DFT results

Formula	System	Functional	Remark	Transition level above valence band of 4H-SiC (0/-1) [eV]
Si-site Sb near the boundary between SiO2 and polar-face 4H-SiC	1.3 Å into the 4H-SiC from interface 2, the C face, (000-1), of 4H-SiC against SiO2, at a site bonded to 4 C	r2SCAN	one site in one model; a metastable level in HSE06; includes a wider rearrangement of the stack; not converged with the cell's size; the same calculation in HSE06 missed its lab check	0.48